We ran PBEsol on HSE06 bands + spin-orbit coupling on valence-band holes in ordered Mg0.25Zn0.75Se (No. 215) and found that its DOS effective mass including valley degeneracy at 300 K is 1.2 m₀, its effective DOS at 300 K is 3.3 ×10¹⁹ per cm³, its S (model, 1e18 cm⁻³, 300 K) is 480 uV/K, its modeled maximum power factor at 300 K is 8.0 μW/(cm K²), its ε∞ is 5.60 and its static dielectric constant is 8.6.

When valence-band holes in ordered AlSb0.25As0.75 (No. 215) is calculated with PBEsol on HSE06 bands + spin-orbit coupling, the DOS effective mass including valley degeneracy at 300 K is 0.78 m₀, the effective DOS at 300 K is 1.7 ×10¹⁹ per cm³, the S (model, 1e18 cm⁻³, 300 K) is 400 uV/K, the modeled maximum power factor at 300 K is 20 μW/(cm K²), the ε∞ is 9.00 and the static dielectric constant is 10.9.

We ran PBEsol on HSE06 bands + spin-orbit coupling on free carriers (electrons) in zirconium(IV) molybdate (ZrMo2O8) (No. 12) and found that its DOS effective mass including valley degeneracy at 300 K is 1.2 m₀, its effective DOS at 300 K is 3.4 ×10¹⁹ per cm³, its S (model, 1e18 cm⁻³, 300 K) is -480 uV/K, its modeled maximum power factor at 300 K is 3.5 μW/(cm K²), its ε∞ is 4.00 and its static dielectric constant is 18.8.

We ran PBEsol on HSE06 bands on free carriers (electrons) in ordered In0.875Ga0.125P (No. 216) and found that its DOS effective mass including valley degeneracy at 300 K is 0.099 m₀, its effective DOS at 300 K is 0.078 ×10¹⁹ per cm³, its S (model, 1e18 cm⁻³, 300 K) is -160 uV/K, its modeled maximum power factor at 300 K is 14 μW/(cm K²), its ε∞ is 9.50 and its static dielectric constant is 12.4.

When valence-band holes in ordered Mg0.125Cd0.875Te (No. 216) is calculated with PBEsol on HSE06 bands + spin-orbit coupling, the DOS effective mass including valley degeneracy at 300 K is 0.85 m₀, the effective DOS at 300 K is 2.0 ×10¹⁹ per cm³, the S (model, 1e18 cm⁻³, 300 K) is 450 uV/K, the modeled maximum power factor at 300 K is 13 μW/(cm K²), the ε∞ is 6.90 and the static dielectric constant is 9.8.

When holes in wurtzite MgSe (P63mc) is calculated with PBEsol on HSE06 bands + spin-orbit coupling (remark: The power factor isn't converged with the carriers' mesh of wavevectors), the DOS effective mass including valley degeneracy at 300 K is 1.4 m₀, the effective DOS at 300 K is 4.1 ×10¹⁹ per cm³, the S (model, 1e18 cm⁻³, 300 K) is 510 uV/K, the modeled maximum power factor at 300 K is 4.4 μW/(cm K²), the ε∞ is 4.20 and the static dielectric constant is 6.8.

We ran PBEsol on HSE06 bands + spin-orbit coupling on holes in CuAu-ordered Ga2AsP (P-4m2) and found that its DOS effective mass including valley degeneracy at 300 K is 0.50 m₀, its effective DOS at 300 K is 0.89 ×10¹⁹ per cm³, its S (model, 1e18 cm⁻³, 300 K) is 390 uV/K, its modeled maximum power factor at 300 K is 23 μW/(cm K²), its ε∞ is 10.3 and its static dielectric constant is 12.4.

When electrons in GaAlSb2 (P-4m2) is calculated with PBEsol on HSE06 bands + spin-orbit coupling, the DOS effective mass including valley degeneracy at 300 K is 0.25 m₀, the effective DOS at 300 K is 0.32 ×10¹⁹ per cm³, the S (model, 1e18 cm⁻³, 300 K) is -270 uV/K, the modeled maximum power factor at 300 K is 53 μW/(cm K²), the ε∞ is 12.1 and the static dielectric constant is 13.4.

We ran PBEsol on HSE06 bands on free carriers (electrons) in B1 baria and found that its DOS effective mass including valley degeneracy at 300 K is 1.2 m₀, its effective DOS at 300 K is 3.1 ×10¹⁹ per cm³, its S (model, 1e18 cm⁻³, 300 K) is -460 uV/K, its modeled maximum power factor at 300 K is 5.9 μW/(cm K²), its ε∞ is 3.70 and its maximum phonon energy is 50 meV.

We ran PBEsol on HSE06 bands + spin-orbit coupling on valence-band holes in hafnium triselenide (HfSe3) (No. 11) and found that its DOS effective mass including valley degeneracy at 300 K is 0.90 m₀, its effective DOS at 300 K is 2.2 ×10¹⁹ per cm³, its S (model, 1e18 cm⁻³, 300 K) is 440 uV/K, its modeled maximum power factor at 300 K is 7.4 μW/(cm K²), its ε∞ is 9.40 and its static dielectric constant is 13.2.

We ran PBEsol on HSE06 bands on holes in A-type Y2O3 (P-3m1) and found that its DOS effective mass including valley degeneracy at 300 K is 1.1 m₀, its effective DOS at 300 K is 2.9 ×10¹⁹ per cm³, its S (model, 1e18 cm⁻³, 300 K) is 460 uV/K, its modeled maximum power factor at 300 K is 2.9 μW/(cm K²), its ε∞ is 3.90 and its static dielectric constant is 20.7.

We ran PBEsol on HSE06 bands on free carriers (electrons) in ordered Hf0.25Zr0.75O2 (No. 121) and found that its DOS effective mass including valley degeneracy at 300 K is 0.97 m₀, its effective DOS at 300 K is 2.4 ×10¹⁹ per cm³, its S (model, 1e18 cm⁻³, 300 K) is -440 uV/K, its modeled maximum power factor at 300 K is 3.3 μW/(cm K²), its ε∞ is 4.70 and its maximum phonon energy is 94 meV.